DFT results

Calculations on W substituting for Mo in UMoC2 (space group Pnma) (25% W) with GGA-PBEsol yield a density of states N(E) averaged over approximately E$_{F}$ ± 0.4 eV of 0.923 states/eV per atom.

With r2SCAN+rVV10, we obtain for Mg2Y3Sc (space group P4/mmm) a density of states N(E) averaged over approximately E$_{F}$ ± 0.4 eV of 1.247 states/eV per atom.

With OFR2, we obtain for Au substituting for Pd in Fe12PtPd3 (space group Im-3m) (1 in 6) a density of states N(E) averaged over approximately E$_{F}$ ± 0.4 eV of 0.988 states/eV per atom, a spin polarisation near the Fermi level of -62.25 %, a M$_{tot}$ per cell of 67.58 μB and a largest local spin magnetic moment μ$_{spin}$ of 2.737 μB.

With r2SCAN+rVV10, we obtain for a neutral C interstitial (C$_{i}$) in Ni$_{4}$Ru (space group I4/m, No. 87) (30-atom supercell) (remark: doubtful: the average over energy may be far from the value at the Fermi level itself, and can even change the other way) a density of states N(E) averaged over approximately E$_{F}$ ± 0.4 eV of 1.372 states/eV per atom.